formula	symmetry	functional	result
Ag4CuF7	P-1	r2SCAN+U	mean Bader charge (Ag) 0.90 e; mean Bader charge (Cu) 1.42 e; mean Bader charge (F) -0.71 e
La8Ru3Rh	Cm	DFT (r2SCAN)	electrons per atom (filled shells, La 5d) 2.0; band centre from the Fermi level (filled shells, La 5d) -1.82 eV; electrons per atom (filled shells, La 4f) 0.2; band centre from the Fermi level (filled shells, La 4f) -1.95 eV; electrons per atom (filled shells, Ru 4d) 7.4; band centre from the Fermi level (filled shells, Ru 4d) -2.40 eV
Ga7 La3 Ni4	C2/m	DFT (r2SCAN)	interband ε2 (3 eV) 13; interband ε2 (5 eV) 8.0
C₁₂H₆Li₂O₄	P2₁/c	r2SCAN+rVV10	energy above hull 140 meV/atom; cohesive energy 5.61 eV/atom; density 1.69 g/cm³